Rh(C2H4)2Cp adsorbed on Rh(211) precovered with 7.9 NH per nm², 1.78 nm² cell / rev-vdW-DF2 (remark: this method missed its lab check on clean surfaces; it binds differently on the clean surface) / ΔE_ads relative to the clean surface (positive = weaker adsorption) 2.11 eV
CH3OH adsorbed on the Mo(110) surface with 2.3 preadsorbed acetylacetonate ligands per nm², 1.75 nm² cell, acac: acetylacetonate / optB88-vdW//rev-vdW-DF2 (remark: the same calculation in rev-vdW-DF2 missed its lab check on clean surfaces; the layer has a lower arrangement that the search missed; the clean surface's cell may differ in width) / ΔE_ads relative to the clean surface (positive = weaker adsorption) 0.05 eV
HCOO/Ir(111) with 1.9 EtCp nm⁻² preadsorbed, 1.61 nm² cell / rev-vdW-DF2 (remark: this method missed its lab check on clean surfaces; the clean surface's cell may differ in width) / ΔE_ads relative to the clean surface (positive = weaker adsorption) 0.07 eV
Ru(hfac)2(CO)2 adsorbed on Ru(0001) precovered with 13.2 Al per nm², 1.59 nm² cell, hfac: hexafluoroacetylacetonate / RPBE//rev-vdW-DF2 (remark: the same calculation in rev-vdW-DF2 missed its lab check on clean surfaces; the surface itself rearranges; an adsorbed state may be short-lived; the search may have missed a lower arrangement of the layer; the clean surface was searched harder than the layer) / ΔE_ads relative to the clean surface (positive = weaker adsorption) -0.94 eV
TaCl5 adsorbed on a silicon-terminated TaSi2(10-12) slab precovered with 13.8 hydrogen atoms per nm², 1.53 nm² cell / r2SCAN+rVV10//rev-vdW-DF2 (remark: the same calculation in rev-vdW-DF2 missed its lab check on clean surfaces; the clean surface was searched harder than the layer; it binds differently on the clean surface) / ΔE_ads relative to the clean surface (positive = weaker adsorption) 0.85 eV